{"formula": "F loss from SiH3F* to give SiH3* and F* on the Si-terminated (10-11) facet of hexagonal-phase MoSi2", "xc": "optB88-vdW//rev-vdW-DF2", "remark": "not checked against measurements", "reaction energy (each species adsorbed separately) [eV]": -0.55}
{"formula": "amorphous indium gallium zinc oxide with an atomic ratio of In:Ga:Zn = 2:1:3", "case": "O vacancy holding one H (charge 0; as H on metal; the missing O was bonded to 2 In, 1 Ga and 1 Zn; nearest metals In at 1.7 Å, In at 1.8 Å, Ga at 2.5 Å, Zn at 2.6 Å and Zn at 3.2 Å)", "xc": "LAK on r2SCAN geometries", "remark": "not checked against measurements; a learned potential made the glass; this form is never the stable one in HSE06", "standard deviation of the whole ESR pattern from In, Ga and H hyperfine splittings [mT]": 264.9, "standard deviation of the whole ESR pattern from In, Ga and H hyperfine splittings (without the nucleus that adds most) [mT]": 142.6, "participation ratio of the spin (as a share of a cell of about 160 atoms)": 0.057}
{"formula": "Si3N4", "case": "lattice N atom given an initial recoil energy, 182-atom β-Si3N4 cell at 0 K, struck atom outside the threefold axes with 3 bonds to Si, momentum directed along [-0.17 0.03 0.14 1], 56° from the direction of a bonded neighbour, Si atom at forward distance 1.0 Å and lateral offset 1.4 Å", "xc": "r2SCAN molecular dynamics", "greatest kinetic energy of any other atom (after a recoil of 11.9 eV) [eV]": 1.5, "greatest kinetic energy of any other atom (after a recoil of 14.3 eV) [eV]": 1.8, "greatest kinetic energy of any other atom (after a recoil of 17.2 eV) [eV]": 1.3, "greatest kinetic energy of any other atom (after a recoil of 18.8 eV) [eV]": 1.6, "greatest kinetic energy of any other atom (after a recoil of 20.6 eV) [eV]": 1.2}
{"formula": "Cl-substituted m-HfO2(-111), initially bare, with 1.5 O per nm² removed and 2 Cl added for each", "case": "reaction O(surface) + 2 HCl(g) → 2 Cl(surface) + H2O(g), in-plane supercell area: 1.31 nm2", "xc": "HSE06//r2SCAN+rVV10", "remark": "not checked against measurements", "mean reaction energy (from zero up to this coverage) [eV]": -1.94, "mean reaction energy (from 0.8 per nm² up to this coverage) [eV]": -1.85}
{"formula": "gaseous tris(dimethylamido)indium (In(NMe2)3)", "case": "C atom (bonded to 3 H and N; one of 6 alike), one molecule in free space", "xc": "PBEsol ΔSCF on r2SCAN+rVV10 geometries", "remark": "its lab check passed, but lacked some of these elements", "core-level C 1s binding energy (from the vacuum level, calibrated to one measured line) [eV]": 290.93, "core-level C 1s binding-energy shift (relative to C bonded to 4 H in gaseous CH4) [eV]": 0.09}
{"formula": "gas-phase dissociative electron attachment e⁻ + PH2(OEt) → PH2⁻ + OEt", "xc": "ωB97M-V//ωB97X-D3(BJ)", "remark": "not checked against measurements; a structure keeps a stray imaginary mode", "thermochemical threshold energy at 0 K [eV]": 2.14}
{"formula": "ZrO2:Si (Pca2₁, Si on 6.25% of cation sites)", "case": "fully relaxed, single Zr30Si2O64 SQS", "xc": "r2SCAN+rVV10", "remark": "not checked against measurements", "mean optical permittivity": 4.92}
{"formula": "Re", "sg": "P63/mmc", "case": "I2 stacking fault on (0001)", "xc": "LDA on r2SCAN geometries", "remark": "not checked against measurements", "fault energy [mJ/m²]": 233}
{"formula": "loss of F⁻ from ScOF on gas-phase electron attachment to leave neutral ScO", "xc": "B2GP-PLYP-D3(BJ)//ωB97X-D3(BJ)", "remark": "not checked against measurements", "thermochemical threshold energy at 0 K [eV]": 2.61}
{"formula": "Si30C10O55H30 model of organosilicate glass (SiCOH) with a methyl-to-silicon ratio of 1:3", "case": "one HCl molecule, lowest-energy site in one cell, centered 2.93 Å from the nearest atom of the pristine glass, shortest contact H–O 1.93 Å", "xc": "r2SCAN+rVV10", "remark": "not checked against measurements; the glass is a bond-switching model", "solution energy (from the free gas, negative if bound) [eV]": -0.46, "zero-point correction to the solution energy [eV]": 0.05}
{"formula": "reaction Si(CH3)(N(C(CH3)(NCH3))(CH3))* → Me-amd* + SiCH3* on Cu(111)", "case": "Me-amd: N,N'-dimethylacetamidinate", "xc": "rev-vdW-DF2", "remark": "this method missed its lab check", "activation barrier from the adsorbed reactant [eV]": 0.46}
{"formula": "amorphous SiO2 with 4.1 OH/nm²", "case": "reaction O-H* + HfCp(NMe2)3 → O-Hf(C5H5)(NMe2)2* + HNMe2 (HfCp(NMe2)3 = (cyclopentadienyl)tris(dimethylamido)hafnium) at a full inhibitor layer of 1,2,4-triazole (bound by triazole + OH* → C2H2N3* + H2O; 3.4 per nm²), less one molecule per cell,, 1.45 nm² periodic slab model", "xc": "optB88-vdW//r2SCAN+rVV10", "remark": "not checked against measurements; from a constrained structure, not a true saddle; one patch of a glass that a learned potential made; the slab has a lower form", "transition-state energy (relative to the separated reactants) [eV]": -0.81, "activation barrier (from the adsorbed state) [eV]": 0.37, "shift of the transition-state energy by the inhibitor (inhibited less uninhibited surface, each at its best site) [eV]": 1.09}